scalar-relativistic Hartree-Fock gives an isolated neutral Cl–W atom pair (lowest electronic state found, classical scattering by the repulsive part of the potential, by centre-of-mass energy) (remark: not checked against measurements) a transport cross section at 100 eV of 4.28 Å², a transport cross section at 300 eV of 2.60 Å², a transport cross section at 1000 eV of 1.37 Å² and a transport cross section at 3000 eV of 0.705 Å².

r2SCAN gives a Ga atom (bonded to 4 O; 2.63 Å from the defect) at interstitial H (charge +1; as a hydroxyl; nearest metals In at 2.4 Å, In at 2.6 Å, Ga at 2.6 Å, Ga at 2.6 Å and Zn at 2.7 Å) in amorphous 3:2:1 indium-gallium-zinc oxide (remark: such values missed their lab check; a learned potential made the glass) a ⁷¹Ga quadrupole coupling C_Q (eQV_zz/h) of -16.3 MHz and an electric-field-gradient (EFG) asymmetry η of 0.03.

HSE06 on r2SCAN geometries predicts that an O atom (neighbours In at 2.13 Å (which has 5 O), Ga at 2.17 Å (5 O), In at 2.21 Å (5 O), In at 2.25 Å (6 O); 2.35 Å from the defect) at an O vacancy (charge +2; the missing O was bonded to 3 In and 1 Zn; nearest metals In at 2.2 Å, In at 2.4 Å, Zn at 2.5 Å, In at 2.5 Å and Zn at 3.1 Å) in amorphous InGaZnO4 (remark: such values missed their lab check; a learned potential made the glass) has a ¹⁷O quadrupole coupling constant (C_Q) of 3.94 MHz and an electric-field-gradient (EFG) asymmetry η of 0.52.

ωB97M-V/SMD//B3LYP-D4 gives the first intermediate in the aqueous cleavage of the Ge-N bond of Ge(OH)3-NHGe(OH)3 (a cluster model of the oxidised surface of a nitride of Ge) by OH⁻ (3 further explicit waters, etchant at 1 mol/L, associative path; at this point: adduct) a Wiberg index of the scissile Ge–N bond to the leaving group of 0.75, an IAO charge on the central Ge atom of 1.66 e and a leaving N atom charge (IAO) of -1.09 e.